First-principles data

Q: What does PBE0-D3(BJ)//ωB97X-D3(BJ) give for the gas-phase dissociative ionization e⁻ + Pd(PF3) → Pd + PF3⁺ + 2 e⁻ (remark: not checked against measurements)?
A: The thermodynamic energy threshold E$_{thr}$ at 0 K is 13.22 eV.

Q: What does r2SCAN-D4//ωB97X-D3(BJ) give for the gas-phase dissociative electron attachment e⁻ + WPhCl5 → WCl5⁻ + Ph (remark: not checked against measurements)?
A: The thermodynamic energy threshold E$_{thr}$ at 0 K is -1.60 eV.

Q: What does B2GP-PLYP-D3(BJ)//ωB97X-D3(BJ) give for the gas-phase dissociative electron attachment e⁻ + ZrMeF3 → ZrF3 + CH3⁻ (remark: not checked against measurements)?
A: The thermodynamic energy threshold E$_{thr}$ at 0 K is 3.17 eV.

Task: estimate the CCSD(T)//ωB97X-D3(BJ) result for the gas-phase ion-pair formation e⁻ + styrene → C8H7⁺ (SMILES [CH]=Cc1ccccc1) (rearranged) + H⁻ + e⁻ (remark: not checked against measurements).
Answer: thermodynamic energy threshold E$_{thr}$ at 0 K 10.44 eV

Q: What does r2SCAN-D4//ωB97X-D3(BJ) give for the formation of the SbO⁺/O⁻ ion pair in electron collisions with free SbO$_2$ molecules (remark: not checked against measurements)?
A: The thermodynamic energy threshold E$_{thr}$ at 0 K is 9.99 eV.

Task: estimate the CCSD(T)//ωB97X-D3(BJ) result for the gas-phase ion-pair formation e⁻ + WMe4 → WMe3⁺ + CH3⁻ + e⁻ (remark: not checked against measurements; a ground state's spin is unsure).
Answer: thermodynamic energy threshold E$_{thr}$ at 0 K 9.87 eV

Q: What does r2SCAN-D4//ωB97X-D3(BJ) give for the gas-phase dissociative ionization e⁻ + GaF3(PMe3) → GaF2(PMe3) + F⁺ + 2 e⁻ (remark: not checked against measurements)?
A: The thermodynamic energy threshold E$_{thr}$ at 0 K is 23.07 eV.

Task: estimate the PBE0-D3(BJ)//ωB97X-D3(BJ) result for the gas-phase dissociative ionization e⁻ + SO(OH)2 → S(OH)2⁺ + O + 2 e⁻ (parent molecule: sulfurous acid) (remark: not checked against measurements).
Answer: thermodynamic energy threshold E$_{thr}$ at 0 K 13.61 eV